{"compound": "amorphous In-Ga-Zn-O (In:Ga:Zn = 3:1:2)", "system": "Zn atom (bonded to 4 O; 3.08 Å from the defect) at an O vacancy holding two H (charge +2; as one H on metal and a hydroxyl; the missing O was bonded to 1 In, 1 Ga and 2 Zn; nearest metals Zn at 1.7 Å, Ga at 2.0 Å, Zn at 2.1 Å, In at 3.0 Å and Ga at 3.4 Å)", "method": "LAK on r²SCAN geometries", "remark": "such values missed their lab check; a learned potential made the glass; includes a lasting rearrangement of the glass", "⁶⁷Zn NQCC (C_Q) [MHz]": 25.4}
{"compound": "gaseous IrH(PF3)2", "system": "name: hydridobis(trifluorophosphine)iridium", "method": "ωB97M-V without VV10//ωB97X-D3(BJ)", "dipole moment [D]": 1.64}
{"compound": "elementary step cyclo[C(CHCH2)CHCHCHCH]* → cyclo[C(CHCH2)CCHCHCH]* + H* over Si-terminated IrSi(011) (lattice parameters b < a < c)", "method": "rev-vdW-DF2", "carbon-hydrogen distance in the activated complex (bond being broken) [Å]": 1.64, "abs(ν_imag) at the TS, rigid slab [cm^-1]": 848, "q_ads(TS), net Bader charge [e]": -1.14, "ZPE correction to Ea,fwd [eV]": -0.15}
{"compound": "a single Mo adatom on Cu(100) with Pt in a quarter of its top layer", "method": "transition-state theory on r²SCAN+rVV10", "remark": "not checked against measurements; functionals disagree on its spin; the added element's arrangement is assumed; the prefactor is assumed, and may be tenfold off", "adatom-surface atom exchange rate per path at 25 °C [s⁻¹]": 0.16, "adatom-surface atom exchange rate per path at 100 °C [s⁻¹]": 74, "adatom-surface atom exchange rate per path at 250 °C [s⁻¹]": 81000, "adatom-surface atom exchange rate per path at 400 °C [s⁻¹]": 3.9e+06}
{"compound": "amorphous In-Ga-Zn oxide (In:Ga:Zn = 4:1:1)", "system": "O atom (neighbours Zn at 2.05 Å (which has 4 O), In at 2.07 Å (6 O), In at 2.12 Å (6 O)), defect-free, quenched sample 4, 1 eV broadening, energy scale calibrated to ZnO's measured peak", "method": "r²SCAN with a full core hole", "remark": "such values missed their lab check; a learned potential made the glass", "E_onset (O K-edge, σ = 0.25 Mb) [eV]": 531.44, "O K-edge absorption centroid position in the 528–548 eV window [eV]": 538.17, "location of the 1st of 3 maxima in the O K-edge absorption cross-section [eV]": 533.2, "hν at the 2nd of 3 O K-edge absorption maxima [eV]": 538.0, "energy of the 3rd of 3 peaks in the O K-edge XAS spectrum [eV]": 541.9}
{"compound": "loss of one Cl atom from adsorbed SiHCl3 to the Mo(110) surface, leaving SiHCl2* and Cl*", "method": "optB88-vdW//rev-vdW-DF2", "remark": "not checked against measurements", "energy change of the surface reaction, each species adsorbed on its own [eV]": -2.72}
{"compound": "periodic bulk crystal of AlF3", "space_group": "R-3c", "system": "etch reaction AlF3(s) + pyridine(g) → AlF3(py)(g) (py = pyridine)", "method": "ωB97M-V//r²SCAN+rVV10", "remark": "only r2SCAN+rVV10 has a lab check's verdict", "overall reaction energy per atom removed [eV]": 1.33}
{"compound": "amorphous In-Ga-Zn-O (In:Ga:Zn = 1:3:2)", "system": "Ga atom (neighbours O at 1.80, 1.81, 1.89 and 1.89 Å; nearest metal Ga at 3.09 Å; 2.49 Å from the defect) at interstitial H (charge 0; as H on metal; nearest metals Zn at 1.9 Å, Zn at 2.5 Å, Ga at 2.5 Å, Zn at 2.7 Å and Ga at 3.0 Å)", "method": "LAK on r²SCAN geometries", "remark": "a learned potential made the glass; the structure isn't a minimum in HSE06; the isotropic part lacks core polarization; this form is never the stable one in HSE06", "isotropic ⁶⁹Ga hyperfine interaction A_iso [MHz]": -49.3, "⁶⁹Ga hyperfine tensor principal component with the smallest absolute value [MHz]": -48.1, "principal value of A(⁶⁹Ga) with the second-largest magnitude [MHz]": -49.2, "principal ⁶⁹Ga HFCC (largest in magnitude) [MHz]": -50.7}
{"compound": "amorphous gallium-zinc oxide (2:1 Ga:Zn)", "system": "O atom (bonded to 2 Ga and 1 Zn; 2.96 Å from the defect) at an O vacancy (charge +2; the missing O was bonded to 3 Ga; nearest metals Ga at 2.2 Å, Ga at 2.2 Å, Ga at 2.8 Å, Ga at 3.3 Å and Zn at 3.4 Å)", "method": "LAK on r²SCAN geometries", "remark": "such values missed their lab check; a learned potential made the glass; includes a lasting rearrangement of the glass; the sign means little, as η is near 1", "C_Q(¹⁷O) [MHz]": 4.00}
{"compound": "Mg_Hf in TiN(111)/o-Hf0.5Zr0.5O2/TiN(111) (O excess of 5.6 nm⁻²)", "system": "3.0 Å from the electrode's outermost atomic layer at interface 1, bonded to 7 O, 6.3×10¹³ cm⁻²", "method": "r²SCAN", "remark": "one site in one model; not checked against measurements", "formation energy at the electrode's Fermi level (against hcp Mg and hcp Hf) [eV]": -0.50}
{"compound": "t-ZrO2:Mn (P42/nmc) with 3.12% Mn on the cation sublattice and 1.56% charge-compensating V_O on the O sublattice", "system": "fully relaxed, single Zr31MnO63 SQS", "method": "r²SCAN+rVV10", "Mn effective coordination number": 5.2, "average bond length of Mn [Å]": 2.157, "Zr effective coordination number": 6.7, "average bond length of Zr [Å]": 2.155, "O effective coordination number": 3.4, "average bond length of O [Å]": 2.155}
{"compound": "O vacancy in amorphous In–Ga–O with a cation ratio In:Ga of 1:2", "system": "number of atoms: 180, sample index: 6", "method": "HSE06 + transition-state theory with r²SCAN prefactors", "remark": "a learned potential made the glass; not checked against measurements; corrected for the glass's own relaxation", "log10(D [cm²/s]) (q = +2, T = 100 °C)": -22.2, "log10(D [cm²/s]) (q = +2, T = 200 °C)": -17.6, "log10(D [cm²/s]) (q = +2, T = 300 °C)": -14.7, "log10(D [cm²/s]) (q = +2, T = 400 °C)": -12.6}
{"compound": "InGaZnO4", "space_group": "P2/m", "system": "S_O center, Ga and Zn ordered in rows, charge +1, spin 1/2, on the O site with 2 Ga and 2 Zn at a mean 2.03 Å, about Cs symmetry, nucleus: In with 6 O at 2.14 to 2.24 Å, 4.64 Å from the atom with the most spin, mean of 2 alike", "method": "HSE", "remark": "this charge is never the stable one; the isotropic part lacks core polarization", "¹¹⁵In hyperfine A-tensor eigenvalue with the smallest absolute value [MHz]": -22.6, "indium-115 hyperfine tensor eigenvalue with the second-largest absolute value [MHz]": -24.5, "A(¹¹⁵In) principal value (largest in magnitude) [MHz]": -24.7}
{"compound": "baddeleyite-type HfO2", "system": "Ir_i center, most stable configuration of each charge state", "method": "r²SCAN", "remark": "not checked against measurements", "Ω_rel for q = +2 with EF at the valence-band maximum [Å3]": 10.6, "defect relaxation volume in charge state +2 at EF = E_CBM [Å3]": 12.3}
{"compound": "clean Si(001)-(2×1)", "system": "reaction H2O(g) → OH* + H* (dissociative adsorption) at neighbouring atoms of two dimers in one row (bare Ge and bare Ge), surface cell area 2.36 nm²", "method": "rev-vdW-DF2//r²SCAN+rVV10", "remark": "not checked against measurements; a state with two lone dangling bonds may have a lower, spin-polarized form", "reaction energy relative to the separated reactants [eV]": -0.67}
{"compound": "c-BN", "system": "Sb_B center, defect conc. 1E20/cm³, charge 0", "method": "HSE06 (partly with r²SCAN force constants) + T-matrix and Boltzmann transport", "remark": "the same calculation in r2SCAN missed its lab check; from a small supercell, whose images affect the defect strongly", "decrease in the lattice contribution to the thermal conductivity at room temperature [%]": 75, "defect-induced thermal resistivity at room temperature [m K/kW]": 3.3}
{"compound": "V_O with 2 added H near the a-Al2O3/a-InGaZnO4 interface", "system": "a-Al2O3 side of interface 1, d = 5.1 Å", "method": "HISS", "remark": "one site in one model; shallow levels aren't counted; the passivant doesn't stay bonded at the defect", "equilibrium trap charge state with EF at Ev of a-InGaZnO4 [e]": 4, "charge state of lowest formation energy at the conduction band minimum of amorphous InGaZnO4 [e]": 2}
{"compound": "rearranged form of fluorinated wurtzite ZnO(10-10), with F, after replacing 3.0 O per nm² by 2 F each", "system": "removal of one surface atom as ZnF2(g), 1.34 nm² cell", "method": "RPBE//r²SCAN+rVV10", "remark": "not checked against measurements; a rebuilt layer, which a real surface needn't reach; an upper bound", "E_removal (easiest site found, any ligands from the surface) [eV]": 1.59}
{"compound": "metathesis reaction TiBr4 + Zn(C2H5)2 → Ti(C2H5)Br3 + Zn(C2H5)Br in the gas phase", "method": "PW6B95-D3(BJ)//ωB97X-D3(BJ)", "remark": "not checked against measurements; part of the path wasn't followed, so the barrier may be higher", "298 K enthalpy of the transition structure on the singlet PES relative to infinitely separated reactants [kJ/mol]": -13.5}
{"compound": "clean W(110)", "system": "surface W atom (bonded to H and 10 W; level with the adsorbate-free surface's top heavy atom; one of 3 alike) beside reacted Zr(NMe2)4 (split into C8H23N4Zr (on W) and H (on W)), adsorption density 0.88 nm⁻²", "method": "r²SCAN ΔSCF on r²SCAN+rVV10 geometries", "remark": "its lab check passed, but had no case like this; other products may be lower", "W 4f7/2 core-level binding energy relative to EF (calibrated against one experimental peak) [eV]": 31.15, "W 4f7/2 binding energy shift relative to the substrate peak [eV]": -0.24, "W 4f7/2 XPS shift due to initial-state effects, measured from the substrate's own peak [eV]": -0.06, "W 4f7/2 core-level shift from the substrate line (final-state part only) [eV]": -0.18}
{"compound": "gas-phase dissociation ZrCl4(NMe3)⁻ → ZrCl3(NMe3)⁻ + Cl", "method": "ωB97M-V//ωB97X-D3(BJ)", "remark": "not checked against measurements; a ground state's spin is unsure", "D(0 K) [eV]": 5.36}
{"compound": "chlorine transfer from adsorbed SiCl4 to the Si-terminated TiSi(210) surface (b < c < a setting) to form adsorbed SiCl3", "method": "optB88-vdW//rev-vdW-DF2", "remark": "not checked against measurements", "energy change of the surface reaction, each species adsorbed on its own [eV]": -1.73}
{"compound": "gaseous InBr", "system": "name: indium monobromide", "method": "ωB97X-D3(BJ)", "Hirshfeld partial charge on indium [e]": 0.34, "Hirshfeld partial charge on bromine [e]": -0.34}
{"compound": "krutaite (CuSe2)", "system": "r2SCAN-optimized geometry", "method": "GGA-PBEsol", "product of bulk resistivity and electron mean free path, ρ₀λ, for constant mean free path [×10⁻¹⁶ Ω m²]": 15.2}